4H-SiC (space group P6_3mc, #186) (polytype: 4H, site: Si_h (hexagonal)) was studied in r2SCAN meta-GGA, where its distance from Si to C (the 4 nearest C) equals 1.89 Å and its stretching force constant between Si and C (the 4 nearest C) equals 10.0 eV/Å².